Calculated properties

Crystal; Symmetry; System; Functional; Remark; Result
surface Al(CH3)2Cl splitting into Al(CH3)Cl and CH3, all adsorbed, on Al/Sc-terminated Al3Sc(111) precovered with 4.3 N(CH3)2 per nm²; -; slab cell with a surface area of 1.16 nm²; harmonic transition-state theory on RPBE//rev-vdW-DF2; "the saddle has no imaginary mode on a rigid slab; the layer rearranges into a higher form than its reference, and a lower one may exist; may be too fast, as any rise to the separated fragments isn't counted"; log10 γ (reaction probability per gas-phase collision with the surface, no blocking by the layer, 300 °C) -35.5
CoI_ads → Co_ads + I_ads on the (0001) surface of cobalt; -; -; RPBE//rev-vdW-DF2; -; transition-state energy relative to the adsorbed reactant 0.08 eV
β-Ga2O3; C2/m; Ca on Ga's site next to Cl on O's site, charge +2, spin 1, on the Ga site with 4 O at a mean 1.84 Å and the O site with 3 Ga at a mean 1.91 Å, about C1 symmetry, nucleus: Ga with 6 O at 1.88 to 2.07 Å, 3.89 Å from the atom with the most spin; DD-PBE0 on HSE06 geometries; -; "⁶⁹Ga quadrupolar coupling constant CQ -28.3 MHz; N↑ − N↓ in the atom's Voronoi cell -0.011 electrons"
reaction Ti(N(CH3)2)2Cl2* → Ti(N(CH3)2)Cl2* + N(CH3)2* on Al-terminated Al3Ti(110) precovered with 5.0 C2H5 per nm²; -; slab cell with a surface area of 1.4 nm²; harmonic transition-state theory on rev-vdW-DF2; "this method missed its lab check on clean surfaces' barriers; the barrier may be too high, as the path starts above the reactants' lowest state; the saddle has no imaginary mode on a rigid slab; the program warned about an electronic state; the layer rearranges into a higher form than its reference, and a lower one may exist; may be too fast, as any rise to the separated fragments isn't counted"; "log10 k_fwd (s⁻¹) at 200 °C -15.3; log10 k_fwd (s⁻¹) at 300 °C -10.8; log10 k_fwd (s⁻¹) at 400 °C -7.7; log10 γ (reaction probability per gas-phase collision with the surface, no blocking by the layer, 300 °C) -24.7"
hydroxylated alpha-phase Al2O3 (0001) with 15.3 × 10¹⁴ bridging OH groups per cm²; -; "C atom (in a molecule with no bond to the surface; bonded to 2 H, N and C; one of 8 alike) of intact adsorbed Hf(NEt2)4, areal coverage of 0.73 per square nanometer"; r²SCAN on r²SCAN+rVV10 geometries; -; "C Bader charge (ground state) 0.41 e; q_Bader(C) with the core hole (hole charge included) -0.74 e; number of electrons gained by the adsorbate on core-hole formation from Bader analysis, which overestimates the charge transfer 0.07; max–min spread in initial-state C 1s chemical shifts among like atoms 0.45 eV"
elementary step SiHCl3* → SiCl3* + H* on the Cp-precovered (4.0 per nm²) Si-terminated CoSi2(111) surface; -; slab cell with a surface area of 1.49 nm²; rev-vdW-DF2; "this method missed its lab check on clean surfaces' barriers; the layer has a lower arrangement that the search missed; the barrier may be too low, as DFT didn't follow the whole path"; "transition-state energy relative to the adsorbed reactant 1.52 eV; transition-state energy relative to the gas-phase reactant 1.08 eV"
reaction SiHCl3* → SiHCl2* + Cl* on Co/Si-terminated CoSi(100) precovered with 8.5 Cl per nm²; -; slab cell with a surface area of 1.17 nm²; r²SCAN+rVV10//rev-vdW-DF2; "not checked against measurements; the surface itself rearranges; the layer rearranges into a higher form than its reference, and a lower one may exist; the energy of spin polarization is rev-vdW-DF2's; the slab's lower magnetic state isn't used"; reaction energy relative to isolated adsorbed species, without coadsorbate interactions 2.22 eV
amorphous In-Zn oxide (In:Zn = 1:3); -; "In atom (bonded to 5 O; 3.71 Å from the defect) at an O vacancy (charge +2; the missing O was bonded to 1 In and 3 Zn; nearest metals Zn at 2.2 Å, Zn at 2.2 Å, In at 2.6 Å, Zn at 2.6 Å and Zn at 3.5 Å)"; LAK on r²SCAN geometries; "such values missed their lab check, which had only other elements; a learned potential made the glass"; QCC C_Q for In-115 162 MHz
MgO(100) at zero adsorbate coverage; -; ligand transfer O* + MoF6 → O-MoF5* + F*, which hands F to a top Mg atom (originally bonded to 5 O), 1.41 nm² slab cell; RPBE//r²SCAN+rVV10; not checked against measurements; adsorption energy of the reactant in the initial state, negative when bound -0.73 eV
InGaZnO4 (IGZO); P2/m; vacancy–Mg defect pair (V(Zn)–Mg(Zn)), cation-ordered structure, total magnetic moment 1 μB for q = +1 and 0 μB for q = 0; HSE06; one charge is never the lowest (negative U); "mass-weighted structural difference ΔQ = (Σ mi ΔR_i²)^½ between charge states +1 and 0 3.20 amu^½ Å; largest single-atom relaxation between charge states +1 and 0 0.27 Å"
amorphous 3:2:1 indium-gallium-zinc oxide; -; "O atom (bonded to 3 In and 1 Zn; 3.53 Å from the defect) at an O vacancy (charge +2; the missing O was bonded to 1 In, 1 Ga and 2 Zn; nearest metals Ga at 2.3 Å, Zn at 2.3 Å, Zn at 2.5 Å, In at 2.6 Å and Zn at 3.1 Å)"; r2SCAN; "such values missed their lab check; a learned potential made the glass"; "C_Q(¹⁷O) -3.26 MHz; asymmetry parameter of the nuclear quadrupole interaction 0.17"
V_O near the HfSiO4/Si(001) interface; -; HfSiO4/Si(001) interface 1 (upper Si face), 2.7 Å into the a-HfSiO4, site coordinated by 2 Hf and 1 Si; TASK; "one site in one model; a metastable level in HSE06; includes a wider rearrangement of the stack; the same calculation in HSE06 missed its lab check"; +1/0 trap level above the silicon valence band edge 0.42 eV
gaseous AsCl2(NiPr2); -; name: dichloro(diisopropylamino)arsine; ωB97M-V//ωB97X-D3(BJ); "not checked against measurements; the ion is at best metastable"; adiabatic ionization energy 8.00 eV
amorphous-phase As2Se3; -; reaction Se-Se + H2O → Se-OH + H-Se of one molecule with one Se-Se bond, averaged over 3 representative bonds; r²SCAN+rVV10; "this method missed its lab check on reaction energies; a learned potential made the glass; many such bonds gave no path"; ΔE_rxn (vs. free molecule + empty glass, negative = favourable) 1.10 eV
a-Ga-Zn-O (cation ratio Ga:Zn = 2:1); -; "Ga atom (bonded to 4 O; 2.67 Å from the defect) at interstitial H (charge -1; as a hydroxyl; nearest metals Zn at 2.2 Å, Zn at 2.5 Å, Ga at 2.5 Å, Ga at 2.7 Å and Ga at 2.7 Å)"; HSE06 on r²SCAN geometries; "such values missed their lab check; a learned potential made the glass; the structure isn't a minimum in HSE06; metals trap two of the electrons; includes a lasting rearrangement of the glass"; gallium-71 quadrupolar coupling C_Q 20.7 MHz
P-4m2 GaAlAs2 with 3.4×10²⁰ Si atoms/cm³ occupying 3.12% of the Al positions; -; periodically doped ordered alloy, neutral impurities, r2SCAN cell parameters from before doping, excluding SOC; r2SCAN; "not checked against measurements; the sampled k-points may miss some valleys"; Fermi energy EF above the conduction-band minimum (CBM) 0.349 eV